First-principles data

## hexagonal ThCd3 (space group P6_3/mmc, #194), (0001)-oriented surface, 9.8 Å film
DFT (r2SCAN) results
γ_surf: 0.99 J m-2

## Sr3NBi (space group Pm-3m)
PET-OMAD-S (machine-learned potential) results
highest Γ-point phonon frequency of the simulation cell: 408.6 cm⁻¹

## orthorhombic Zr3N2O3 (space group Cmc2_1, #36), substitutional C on the N site (CN) (4-fold site), 25% C
DFT (r2SCAN) results
net spin magnetic moment per cell: 1 μ_B
maximum spin magnetic moment on a single atom: 0.375 μ_B

## rhombohedral RhCo4Ni2 (space group R3m, #160), (11-20)-oriented surface, 5.1 Å film
DFT (PBE) results
electronic density of states near the Fermi level (within about 0.2 eV): 1.263 states/eV per atom
spin polarization near the Fermi level: -68.62 %
maximum spin magnetic moment on a single atom: 2.004 μ_B

## orthorhombic Hf2PbSi (space group Pmn2_1, #31)
MACE-MPA-0 (machine-learned potential) results
volume: 20.8 Å³/atom

## α-NiS, (10-10)-oriented surface, 8.8 Å film
DFT (PBEsol) results
γ_surf: 0.64 J m-2

## HfO2 (space group Pbca), (001) surface, 10.1 Å film
DFT (PBE) results
electron affinity χ: 3.50 eV
expt.: HfO2 (phase not stated): electron affinity = 2.5 eV

## Ga3P2As (space group I-4m2), (100) surface, 3.9 Å film
DFT (PBE) results
remark: doubtful: it includes the strain energy of another functional's geometry
γ_surf: 0.51 J m-2

## In2GaAs3 (space group I-4m2), (100) surface, 8.4 Å film
HSE03 results
electron affinity χ: 3.77 eV

## LiInO2 (space group R-3m), (11-20) surface, 7.9 Å film
DFT (r2SCAN) results
computed min. direct gap: 2.010 eV

## rhombohedral NbSiC2 (space group R3m, #160), neutral O interstitial (O(i)), 28-atom cell, from the pure elements
MACE-MPA-0 (machine-learned potential) results
remark: doubtful: it relaxed to a cell whose proportions differ from the given one's by over 8%
defect formation energy: -0.71 eV

## TaNbCN (space group R3m), (11-20) surface, 7.8 Å film
DFT (PBEsol) results
γ_surf: 3.06 J m-2